Simulation summary

According to r2SCAN+rVV10, KNaZrCl₆ [No. 163] has a field gradient Vzz (Cl) of 5.91 ×10²¹ V/m², a field gradient's asymmetry (Cl) of 0.20, a quadrupole coupling size (Cl) of 11.7 MHz and a highest NQR line (Cl) of 5.88 MHz.

According to r2SCAN+U, Ag₂Co₂GeO₆ [No. 12] has a field gradient Vzz (Ag) of 10.4 ×10²¹ V/m², a field gradient's asymmetry (Ag) of 0.46, a field gradient Vzz (Co) of -1.25 ×10²¹ V/m², a field gradient's asymmetry (Co) of 0.25, a quadrupole coupling size (Co) of 12.7 MHz and a highest NQR line (Co) of 2.70 MHz.